Calculated properties

Q: What does r2SCAN+rVV10, from the Fermi surface give for ZrNiIn (P-62m)?
A: The ⟨ωp⟩ is 2.58 eV.

Task: estimate the r2SCAN result for Zr2NbO2N3 (Cmcm).
Answer: formation energy per atom -2.3 eV/atom

Task: estimate the r2SCAN result for Sc3Ga3Al2O12 (Ia-3d).
Answer: pressure derivative of the highest zone-centre vibrational frequency 4.33 cm⁻¹ per GPa, Gruneisen parameter of the highest-frequency Gamma-point phonon 0.97, pressure coefficient of the highest-frequency Raman mode 4.33 cm⁻¹ per GPa, min. mode Gruneisen parameter at Γ (wavenumbers over 50 cm⁻¹) 0.06, bulk modulus B under hydrostatic conditions 186 GPa and highest zone-centre vibrational wavenumber excluding the longitudinal-optical (LO) shift 824 cm-1

Task: estimate the r2SCAN result for Cu2ZrBr3Cl3 (P3).
Answer: formation energy per atom -1.2 eV/atom